DFT results

formula  space group  theory  result
HfTiAlN  P63mc  PBEsol  density 7.82 g/cm³; energy above competing phases 31 meV/atom; states at Fermi level 0.42 per eV per atom
FrLuO2  Pbca  r2SCAN+rVV10  density 7.87 g/cm³; energy above competing phases 20 meV/atom
Sc3Os4In  Im-3m  r2SCAN  density 12.72 g/cm³; energy above competing phases 285 meV/atom; cohesive energy 6.05 eV/atom; states at Fermi level 0.66 per eV per atom
Ti6Ru5OsP6  Amm2  r2SCAN+rVV10  density 7.93 g/cm³; energy above competing phases 11 meV/atom; cohesive energy 6.24 eV/atom; states at Fermi level 0.85 per eV per atom
Tl2SrTiS4  I-42m  r2SCAN+rVV10  density 5.37 g/cm³; cohesive energy 4.29 eV/atom
Hf2CS2  R-3m  HSE06+D3  density 8.62 g/cm³; energy above competing phases 144 meV/atom
Be3SiS5  C2221  r2SCAN+rVV10  density 2.45 g/cm³; energy above competing phases 30 meV/atom; cohesive energy 4.59 eV/atom
ZnSc8Hf6N15  C2/m  r2SCAN  density 8.29 g/cm³; energy above competing phases 36 meV/atom; cohesive energy 6.79 eV/atom; states at Fermi level 0.18 per eV per atom
PbTi2SnW2O12  C2  r2SCAN  density 7.35 g/cm³; cohesive energy 6.09 eV/atom
TiOsSi6  R-3  r2SCAN  density 5.18 g/cm³; cohesive energy 5.13 eV/atom
DyInI3Cl  P2_1/c  r2SCAN+rVV10  density 4.96 g/cm³; energy above competing phases 38 meV/atom
Lu2HfS5  Cmcm  r2SCAN  density 5.57 g/cm³; energy above competing phases 76 meV/atom; cohesive energy 5.77 eV/atom
HoRuAsO  P4/nmm  r2SCAN  density 9.21 g/cm³; energy above competing phases -30 meV/atom; states at Fermi level 0.23 per eV per atom
Sc2Rh4InAl  P4/mmm  PBEsol  density 8.73 g/cm³; energy above competing phases 6 meV/atom; states at Fermi level 0.16 per eV per atom
GeClF  Pnma  r2SCAN+D4  density 3.37 g/cm³; energy above competing phases 11 meV/atom
VCrPdAu  I-4m2  r2SCAN  density 11.11 g/cm³; cohesive energy 4.09 eV/atom; states at Fermi level 0.641 per eV per atom